Calculated properties

1. RuCo3NiSi10 (space group Cm), at 12 GPa: DFT (PBEsol) volume 12.3 Å³/atom
2. Mo$_2$W (space group P$\bar{3}$m1, No. 164), uniaxial [0001] strain of +1.5%: DFT (PBEsol) lowest optical phonon at the zone centre (negative if imaginary) 180.4 cm⁻¹
3. Al$_2$NiCo (space group Pmn2$_1$, No. 31): MACE-MPA-0 (machine-learned potential) lowest optical phonon at the zone centre (negative if imaginary) 39.26 cm⁻¹
4. CuPH$_4$ (space group Cmmm, No. 65), at 4 gigapascals: optB86b-vdW density of states at the Fermi level 0.144 states/eV per atom